First-principles data

rhombohedral Mg3Au2Al7 (space group R-3m, #166) | r2SCAN | real permittivity ε′ at 633 nm: -24 | ε″(633 nm): 33
rhombohedral BaAu9Bi2 (space group R-3m, #166) | r2SCAN | real permittivity ε′ at 633 nm: 1.3 | ε″(633 nm): 21
rhombohedral Ca2Y2Zn3 (space group R-3m, #166) | r2SCAN | real permittivity ε′ at 633 nm: -2.4 | ε″(633 nm): 9.5
Sr3Ta2O2N4 (space group I4/mmm) | r2SCAN | real permittivity ε′ at 633 nm: 7.1 | ε″(633 nm): 2.6